{"formula": "La2C", "sg": "R-3m", "xc": "r2SCAN+rVV10", "N(E_F) [per eV per atom]": 0.60}
{"formula": "Co6Nb2Ta5", "sg": "R-3m, no. 166", "xc": "DFT-r2SCAN", "N(E_F) [per eV per atom]": 0.99}
{"formula": "Ag3Te2Se", "sg": "Immm, no. 71", "xc": "DFT-r2SCAN", "N(E_F) [per eV per atom]": 0.54}
{"formula": "NiFeTa", "sg": "Imma, no. 74", "xc": "DFT-r2SCAN", "N(E_F) [per eV per atom]": 1.17}